First-principles data

At the PBE+D3(BJ) level, AlPS2Te2 (space group C2) (-1.5% biaxial strain in the (001) plane) shows an atomic volume of 28.1 Å³/atom. At the PBE level, TaNbC (tantalum niobium carbide) (space group P3m1) (+1.5% uniaxial strain along [0001]) shows a calculated Eg of 0.00 eV. According to rSCAN, MoVSe4 (space group P-6m2) has a largest on-site spin moment of 1.116 Bohr magnetons. According to LDA, ordered Ta0.5Nb0.5C (space group C2/m) (remark: doubtful: it includes the strain energy of another functional's geometry) has an E_form of -0.66 eV/atom. According to SCAN, CoCr2O4 (space group F-43m) has a largest on-site spin moment of 2.855 Bohr magnetons. According to PBE, LiAgGa2S4 (lithium silver gallium sulfide) (space group I-42m) has a calculated Eg^dir of 1.561 eV. At the PBE level, Cs2AgCrCl6 (cesium silver chromium chloride) (space group P-3m1) (remark: without LO-TO splitting) shows a top zone-centre optical mode of 293 cm⁻¹. At the PET-OMAD-S (machine-learned potential) level, LaScP (lanthanum scandium phosphide) (space group I4/mmm) shows an elastic modulus C44 of 24.11 GPa, a Poisson's ratio (Hill) of 0.269, a polycrystalline longitudinal sound velocity of 4.920 km s⁻¹, an aggregate shear-wave velocity VS of 2.768 km s⁻¹ and a Debye characteristic temperature from elastic data of 324.6 K.